First-principles data

| Formula | Symmetry | System | Functional | EA [eV] |
|---|---|---|---|---|
| Na2LiBe2F7(101) | P-421m | terminated by F (out of 3 F) over Na, 2 F (out of 3 F) and Be, from the bulk band edges | DFT-r2SCAN | 1.05 |